First-principles data

α-cristobalite SiO₂(101) slab bearing 4.9 single silanols (≡Si-OH) per square nanometer of surface, band of the antisymmetric C-H stretch of CH3 bonded to C (4 modes per cell) at the reacting site after the step O-HfCl3* + iPrOH → O-HfCl2(OiPr)* + HCl (earlier: HfCl4 binds at O-H and loses Cl as HCl), cell area 1.6 nm² / DFT-PBEsol (remark: such values missed their lab check in r2SCAN+rVV10; another conformer than in r2SCAN+rVV10; the product may have lower forms) / harmonic wavenumber (intensity-weighted mean) 3041 cm-1